Simulation summary

vacuum-separated Hf0.5Zr0.5O2 (111) slab containing 5 cation planes and constructed from the non-centrosymmetric orthorhombic structure (space group Pca2_1), c as the polar axis, Hf and Zr alternating plane by plane, each face of the 45 Å² slab cell carrying 4 × (NH instead of O)
functional: one-shot HSE06 on r2SCAN+rVV10 orbitals and geometries
remark: not checked against measurements; includes the effect of the field from its faces' net charge
excess energy per surface area (mean of both faces, relative to the crystal and free NH3 and H2O at 0 K): 2.844 J/m²
energy relative to the bulk monoclinic (P21/c) phase and free NH3 and H2O at 0 K: 871.8 meV per cation
energy change from the bare film (per O replaced by NH, taking up NH3 and giving off H2O, negative if favorable): 1.097 eV

vacuum-separated ZrO2 (001) slab containing 6 cation planes and constructed from the non-centrosymmetric orthorhombic structure (space group Pca2_1), polar axis: c, cell: 1x2 (53 Å²), positive face: F⁻ added, negative face: F replaces O, 3 of each per cell
functional: one-shot HSE06 on r2SCAN+rVV10 orbitals and geometries
remark: not checked against measurements; includes the effect of the field from its faces' net charge
excess energy per surface area (mean of both faces, relative to the crystal and free HF and H2O at 0 K): 0.379 J/m²
energy relative to the bulk monoclinic (P21/c) phase and free HF and H2O at 0 K: 167.7 meV per cation

vacuum-separated HfO2 (111) slab containing 5 cation planes and constructed from the non-centrosymmetric orthorhombic structure (space group Pca2_1), P ∥ c, 2 H2O(ads) per face, 45 Å² cell
functional: one-shot HSE06 on r2SCAN+rVV10 orbitals and geometries
remark: not checked against measurements; includes the effect of the field from its faces' net charge
excess energy per surface area (mean of both faces, relative to the crystal and free H2O at 0 K): 0.451 J/m²
energy relative to the bulk monoclinic (P21/c) phase and free H2O at 0 K: 198.2 meV per cation